Pd (Fm-3m), He migration by the interstitial mechanism, at the highest saddle for diffusion in three dimensions, He next to 4 Pd by DFT-r2SCAN (remark: run without spin, though r2SCAN would give the crystal moments) -> Bader charge on He -0.07 e, Bader atomic volume of helium 3.7 Å³
Co (P6_3/mmc, hexagonal), He bound to a monovacancy, FM state, He 12-fold coordinated to Co by RPBE -> Bader charge on He -0.11 e, Bader atomic volume of helium 5.1 Å³, local magnetic moment on He 0.01 μ_B, Δμ_tot relative to the defect-free crystal -1.3 μ_B
AlSc (Pm-3m, cubic), He at a vacancy trap on the Al sublattice, 8 Sc and 6 Al around the helium atom by DFT-r2SCAN -> Bader charge on He -0.13 e, Bader atomic volume of helium 7.0 Å³
Ni2Si (Pnma, orthorhombic), He(i) diffusion, highest-lying saddle-point configuration for helium migration in the [010] direction, with 3 Ni and 1 Si beside the migrating atom by DFT-r2SCAN -> Bader charge on He -0.12 e, Bader atomic volume of helium 3.7 Å³
MoN (Pnma, orthorhombic), He(i) diffusion, highest-lying saddle-point configuration for helium migration in the [010] direction, with 2 Mo and 2 N beside the migrating atom by DFT-r2SCAN -> Bader charge on He -0.08 e, Bader atomic volume of helium 3.3 Å³